Cs2KHTe in P4/mmm by r2SCAN+rVV10 -> energy above hull 45 meV/atom, cohesive energy 2.32 eV/atom, density 3.90 g/cm³, formation energy with spin-orbit coupling -0.853 eV/atom
Ca2Mg3Cu in P63/mmc by r2SCAN meta-GGA -> absorption of a small sphere in water (400 to 700 nm) 33 μm²/μm³, absorption of a small sphere in water (700 to 1350 nm) 3.1 μm²/μm³
BaAg2BiSb in P4/nmm by r2SCAN+rVV10 -> states at the Fermi level 0.27 per eV per atom
LaIrSi in P213 by r2SCAN meta-GGA -> wavelength (dip in reflectance) 400 nm, reflectance (dip in reflectance) 43 %
FeB in Cmcm by r2SCAN meta-GGA -> plasma frequency 5.44 eV, rms Fermi velocity 4.46 ×10⁵ m/s, resistivity times mean free path 8.07 ×10⁻¹⁶ Ω m², lowest plasma frequency 4.89 eV, highest plasma frequency 6.17 eV, resistivity times mean free path along best axis 5.96 ×10⁻¹⁶ Ω m²
BiFeF6 in R-3 by r2SCAN+U -> calculated band gap 3.11 eV
InPO4 in C2221 by r2SCAN meta-GGA -> energy above hull 113 meV/atom, cohesive energy 5.00 eV/atom, density 4.32 g/cm³ [lab value: InPO4 (orthorhombic, Cmcm): density = 4.9 g/cm³ (298 K)]
RaMg2As2 in P-3m1 by r2SCAN+rVV10 shifted to the HSE06 gap -> refractive index at long wavelengths 2.83, electronic permittivity 8.02, refractive index at 589 nm 3.48, birefringence at long wavelengths 0.085, birefringence at 589 nm 0.219, onset of direct absorption at 1 per μm 1.93 eV
Na3Li3CdCl8 in R-3m by r2SCAN meta-GGA -> energy above hull 12 meV/atom, cohesive energy 3.23 eV/atom, density 2.57 g/cm³
Ag3SbI2F6 in C2/m by r2SCAN meta-GGA -> electrons per atom (filled shells, I 5p) 5.3, band centre from the valence band top (filled shells, I 5p) -2.17 eV, electrons per atom (filled shells, F 2p) 5.6, band centre from the valence band top (filled shells, F 2p) -4.89 eV
Ac2Ir5B4 in Fmmm by r2SCAN meta-GGA -> electrons per atom (filled shells, Ac 6d) 2.2, band centre from the Fermi level (filled shells, Ac 6d) -4.26 eV, electrons per atom (filled shells, Ac 5f) 0.6, band centre from the Fermi level (filled shells, Ac 5f) -3.94 eV, electrons per atom (filled shells, Ir 5d) 7.7, band centre from the Fermi level (filled shells, Ir 5d) -4.08 eV
KAcCr2O8 in P-3m1 by r2SCAN meta-GGA -> distance to the next valence band 0.01 eV
K2AmF6 in Immm by r2SCAN meta-GGA -> electrons per atom (filled shells, K 3p) 6.0, band centre from the valence band top (filled shells, K 3p) -10.45 eV, electrons per atom (filled shells, Am 6d) 1.1, band centre from the valence band top (filled shells, Am 6d) -3.65 eV, electrons per atom (filled shells, Am 5f) 5.7, band centre from the valence band top (filled shells, Am 5f) -0.96 eV
Ba2SrIr in Immm by r2SCAN+rVV10 -> bulk modulus 15 GPa
Rh2Bi3 in R-3c by r2SCAN meta-GGA -> reflectance (450 nm) 54 %, reflectance (550 nm) 55 %, reflectance (633 nm) 57 %, reflectance (650 nm) 58 %
C4H6MnO5 in Pna21 by r2SCAN+U+rVV10 -> largest spin moment within a sphere 4.21 μB, mean spin splitting in the top 1 eV of filled states 0.004 eV, mean spin splitting in the bottom 1 eV of empty states 0.009 eV, best other order less best altermagnet 0.8 meV per magnetic atom
BaRuIrP2 in I-4m2, 193Ir Mössbauer effect by r2SCAN meta-GGA -> isomer shift against Ir metal (Ir) -0.28 mm/s
Mg2In3Bi2 in C2/m by r2SCAN+rVV10 -> colour CIELAB (L*) 88, colour CIELAB (a*) -1, colour CIELAB (b*) -3, colour CIELAB (C*) 3
PtSn6Sb in C2/m by r2SCAN meta-GGA -> energy of formation -0.07 eV per atom
AgBi2GeTe4 in P2/m by r2SCAN+rVV10 -> interband ε2 (3 eV) 11, interband ε2 (5 eV) 1.9
Ir2B in Fdd2 by r2SCAN meta-GGA -> interband ε2 (3 eV) 17, interband ε2 (5 eV) 11
Ti3Mn2Ru in P4/mmm by r2SCAN meta-GGA -> plasma frequency 4.35 eV, rms Fermi velocity 4.05 ×10⁵ m/s, resistivity times mean free path 11.4 ×10⁻¹⁶ Ω m², lowest plasma frequency 3.41 eV, highest plasma frequency 4.75 eV, resistivity times mean free path along best axis 9.18 ×10⁻¹⁶ Ω m²
Y6Pd2O in P21/c by r2SCAN meta-GGA -> energy of formation -1.11 eV per atom
YSc2N in R-3m by r2SCAN meta-GGA -> mean Bader basin volume (Y) 33.4 Å³, mean Bader basin volume (Sc) 14.8 Å³, mean Bader basin volume (N) 15.8 Å³
WNiPd4 in C2/c by r2SCAN meta-GGA -> sizes of spin moments (with spin-orbit coupling, Ni) 0.00 μB, net spin moment (with spin-orbit coupling) 0.00 μB per formula unit
KLiCdO2 in C2/m by r2SCAN meta-GGA -> distance to the next valence band 0.11 eV
Sc2Au2GeSi in Pm by r2SCAN meta-GGA -> calculated least direct gap with spin-orbit coupling 0.27 eV
CoPdRhS4 in Imma by r2SCAN meta-GGA -> permittivity at 633 nm (ε1) 7.4, permittivity at 633 nm (ε2) 15
C26H38N6S2 in P-1 by r2SCAN+rVV10 -> electrons per atom (filled shells, C 2p) 2.8, band centre from the valence band top (filled shells, C 2p) -5.23 eV, electrons per atom (filled shells, H 1s) 0.7, band centre from the valence band top (filled shells, H 1s) -5.74 eV, electrons per atom (filled shells, N 2p) 3.6, band centre from the valence band top (filled shells, N 2p) -5.05 eV
ScCrAs2 in R-3m by r2SCAN meta-GGA -> mean Bader charge (Sc) 1.65 e, mean Bader charge (Cr) 1.06 e, mean Bader charge (As) -1.35 e
Y4C2O in Imma by r2SCAN meta-GGA -> bulk modulus 101 GPa
SnGeSe2 in P21/m by r2SCAN+rVV10 -> calculated least direct gap slope with log volume 3.72 eV, hydrostatic bulk modulus 26.9 GPa